Simulation summary

PBEsol gives a (10-10) slab of hexagonal YbZnSn in P6$_{3}$mc (11.9 Å thin film) a surface formation energy of 1.29 J/m^2.
v2-sregTM gives an Au substitutional on Pt (site 1 of 4) in tetragonal V$_{2}$Pt$_{9}$Ag in P4/mmm (1 of 18 replaced) (remark: doubtful) a M$_{tot}$ per cell of 2.879 μ_B.
rSCAN gives Ge in I4/mmm an electronic density of states near the Fermi level (within about 0.4 eV) of 0.434 states/eV per atom.
PET-OMat-S (machine-learned potential) gives a Zr substitutional on Sc in tetragonal MgSc$_{2}$Co in P4/mmm (1 of 16 replaced) a ΔE$_{sub}$ of 0.36 eV.
r2SCAN+D3(BJ)-ATM gives hexagonal La$_{3}$CuSiS$_{7}$ in P6$_{3}$ a computed largest energy gap near the Fermi level of 2.025 eV and a computed energy gap between occupied and unoccupied states of 2.025 eV.
HSE06 gives the (10-10) surface of In3Sb2 in P-3m1 (12.7 Å film) (remark: doubtful: it includes the strain energy of another functional's geometry) a surface formation energy of 0.37 J/m^2.
PBEsol predicts that a (100)-oriented slab of BaAgSb (≈7-Å-thick layer with the outermost Ag substituted by Li, indices in the ordered crystal's lattice basis) has a ⟨d$_{NN}$⟩ of 2.925 Å, an out-of-plane distance between the outermost atoms of 6.110 Å and a nearest-neighbour separation between a substitutional atom and the host film of 2.781 Å.
HSE06 gives a Ge substitutional on B (5-fold site) in orthorhombic MgB$_{4}$ in Pnma (1 of 32 replaced) a computed largest energy gap near the Fermi level of 0.448 eV and a computed energy gap between occupied and unoccupied states of 0.000 eV.
HSE06 gives YZr5Zn6 in Immm a computed bandgap of 0.00 eV.
LDA gives a (010) slab of monoclinic Si in P2$_{1}$/m (d$_{slab}$ = 9.6 Å, hydrogen termination) (remark: doubtful: it includes the strain energy of another functional's geometry) a surface energy referenced to the bulk and molecular H$_{2}$ of 0.065 J/m^2.
HSE06 predicts that a (11-20) slab of trigonal HgGeS in P3m1 (5.3 Å thin film) has a conduction band minimum below the vacuum level of 4.01 eV.
HSE06 gives a (11-20) slab of rhombohedral HfZr$_{2}$MoC$_{4}$ in R3m (8.1 Å thin film) a workfunction of 3.44 eV.
PBEsol predicts that a Cl substitutional on O in spinel Mg$_{2}$VO$_{4}$ (x_Cl = 12.5%) has an electronic density of states near the Fermi level (within about 0.4 eV) of 0.367 states/eV per atom, a spin polarization around the Fermi energy of 99.93 %, a M$_{tot}$ per cell of 3 μ_B and a maximum spin magnetic moment on a single atom of 1.311 μ_B.
HSE06 predicts that triclinic Cd$_{2}$Zn$_{3}$HgS$_{5}$Te in P1 has a computed bandgap of 2.02 eV.
r2SCAN predicts that a (100) slab of tetragonal Rb$_{2}$NaHgF$_{6}$ in I4/m (6.1 Å thin film) has an electronic density of states near the Fermi level (within about 0.2 eV) of 1.103 states/eV per atom.
r2SCAN gives tetragonal CsKNa$_{2}$Mg$_{4}$Bi$_{4}$ in I4mm a directionally averaged hole effective mass (harmonic mean) of 0.451 m₀ and a formation energy referenced to the P4mm phases of KNaMg$_{2}$Bi$_{2}$ and CsNaMg$_{2}$Bi$_{2}$ of 10.63 meV per atom.